First-principles data

1. Mg₁₂Sr (I4/mmm): r²SCAN mean atoms-in-molecules (AIM) charge on Sr 1.27 e
2. ZrCaLi₂S₄ (P2/m): r²SCAN shifted to the HSE06 gap calculated excess of the optical onset over the energy gap 0.31 eV, energy at which direct absorption first reaches 10 per micrometre 3.29 eV, direct contribution to the absorption coefficient at 589 nm 0.85 per μm, ideal PCE at 0.5 μm absorber thickness (direct transitions only) 16.9 %
3. Sr₃K₂I₈ (C2/m): r²SCAN+rVV10 average volume per atom 48.5 A^3/atom
4. C₆H₃ClF₃NO (P2₁/c): r²SCAN+rVV10 O-site Vzz -13.5 ×10²¹ V/m², electric field gradient asymmetry η at the oxygen nucleus 0.57, size of the O NMR quadrupolar coupling CQ 8.34 MHz, highest nuclear quadrupole resonance frequency of oxygen 2.37 MHz, N-site Vzz -3.70 ×10²¹ V/m², electric field gradient asymmetry η at the nitrogen nucleus 0.81